Simulation summary

TiC (space group Fm-3m), Cu on C's site by PBEsol on r2SCAN geometries (remark: not checked against measurements) => E_sol(Cu), μ_Cu = E_bulk(Cu), μC = E(diamond) 3.27 eV
amorphous multicomponent oxide with In, Ga and Zn cations in a mole ratio of 3:1:1, Zn atom (bonded to 5 O; to 4 O without the defect; 3.72 Å from the defect) at an O vacancy holding one H (charge +1; as H on metal; the missing O was bonded to 2 In and 1 Zn; nearest metals In at 1.8 Å, Zn at 1.9 Å, In at 2.1 Å, In at 3.3 Å and Zn at 3.4 Å) by LAK on r2SCAN geometries (remark: such values missed their lab check; a learned potential made the glass; includes a lasting rearrangement of the glass) => ⁶⁷Zn quadrupole coupling constant (C_Q) -17.4 MHz
chlorine interstitial (Cl_i) in a-In-Ga-Zn-O with In:Ga:Zn = 1:3:2, EF at the CBM, referenced to ½Cl2 by DD-PBE0 (remark: a learned potential made the glass; not checked against measurements) => σ of the defect formation energy E^f over all sampled sites for q = -1 0.37 eV
non-crystalline SiO2 with 4.1 surface OH groups per square nanometer, reaction BuCCH → C6H10(HO)* (in which the surface's Si-O bond parts, with what it took from the surface in brackets; BuCCH = 1-hexyne), 1.45 nm² of surface per supercell by rev-vdW-DF2//r2SCAN+rVV10 (remark: not checked against measurements; one patch of a glass that a learned potential made; the slab has a lower form) => reaction energy before product desorption, relative to the separated reactants -0.70 eV
[WO2F2(H2O)2] dissolved in water, S = 0 state in a distorted octahedral environment by B3LYP-D4/C-PCM with no outer waters => largest harmonic wavenumber 3813 cm⁻¹
reaction Hf(N(CH3)2)2(NH2)* → Hf(N(CH3)2)(NH2)* + N(CH3)2* on Hf/N-terminated HfN(100) by RPBE//rev-vdW-DF2 (remark: the program warned about an electronic state) => reaction barrier measured from the adsorbed reactant 0.75 eV
SiClN(CH3)2 adsorption on Ru/Si-terminated CsCl-type RuSi(110) by rev-vdW-DF2 => shortest N-Si distance (adsorbate N, surface Si) 2.03 Å, shortest Si-Ru distance (adsorbate Si, surface Ru) 2.38 Å, shortest Si_ads–Si_surf distance 2.59 Å, r(C–N) within the adsorbate 1.48 Å, r(N–Si) within the adsorbate 1.86 Å, r(Si–Cl) within the adsorbate 2.09 Å
NiAl (space group Pm-3m), Mg diffusing by the vacancy mechanism, Al-site substitutional–vacancy pair, vacancy also on the Al site by r2SCAN meta-GGA (remark: not checked against measurements; an upper bound; activation energies built on it missed their lab check) => migration barrier in all three dimensions 2.15 eV, highest saddle-point energy for solute jumps, relative to the most stable solute–vacancy pair 1.68 eV
α-Al2O3 (space group R-3c), Fe at an interstitial site, charge +1, spin 3/2, about Ci symmetry, nucleus: Al with 6 O at 1.84 to 1.98 Å, 3.69 Å from the atom with the most spin, mean of 2 alike by HSE06 hybrid DFT (remark: the isotropic part lacks core polarization) => a_iso(²⁷Al) 1.05 MHz, axial part b of the aluminum-27 hyperfine interaction (A∥ = A_iso + 2b) 0.43 MHz
Mo (space group Im-3m), surface step with line direction [1-10] on the (110) plane, single-layer height, without reconstruction by LDA on rescaled PBEsol geometries (remark: the same calculation in r2SCAN+rVV10 missed its lab check) => step energy ratio β/β_[1-11] (per unit length) 1.11, isolated-ledge energy per unit length extrapolated from vicinal surfaces with 4.7–14.1 Å wide terraces 189.9 meV/Å
HfO2 (polar orthorhombic Pca2₁) doped with Ni on 9.38% of the cation sublattice and charge-balanced by vacancies on 4.69% of O sites, at zero stress, single quasirandom Hf29Ni3O61 supercell without domain walls, tensor axes: 1 long axis, 3 along P (P = 0 in fluorite) by r2SCAN meta-GGA (remark: not checked against measurements) => e33 -0.85 C/m2, e31 -0.73 C/m2, e32 -0.81 C/m2, e15 -0.02 C/m2, e24 0.84 C/m2
amorphous In-Ga-Zn oxide (In:Ga:Zn = 10:1:1), In atom (bonded to 6 O; 3.27 Å from the defect) at interstitial H (charge +1; as a hydroxyl; nearest metals In at 2.6 Å, In at 2.7 Å, In at 2.7 Å, Ga at 2.9 Å and In at 3.0 Å) by HSE06 on r2SCAN geometries (remark: such values missed their lab check, which had only other elements; a learned potential made the glass) => quadrupole coupling constant C_Q of ¹¹⁵In 234 MHz